Computed values

Task: estimate the r2SCAN result for NbWMo (space group C2/m) (at 8 GPa) (remark: doubtful: the average over energy may be far from the value at the Fermi level itself, and can even change the other way).
Answer: electronic density of states near the Fermi level (within about 0.2 eV) 0.455 states/eV per atom

Task: estimate the optB88-vdW result for Y6CoBiSb (space group P-6) (+3% biaxial strain in the (10-10) plane, other dimensions held) (remark: doubtful: the average over energy may be far from the value at the Fermi level itself, and can even change the other way).
Answer: electronic density of states near the Fermi level (within about 0.2 eV) 1.323 states/eV per atom